DFT results

We ran r²SCAN on interstitial H (H_i) in AlNi (Pm-3m) (CsCl-type, supercell with 108 lattice sites) (remark: not checked against measurements; the lone H has another site of nearly the same energy) and found that its site preference energy (by which it's more stable than H off-centre on a vacant Al site, with the chemical potentials of the host's elements equally far below the pure elements') is 1.43 eV and its site preference energy (by which it's more stable than H off-centre on a vacant Ni site, with the chemical potentials of the host's elements equally far below the pure elements') is 0.04 eV.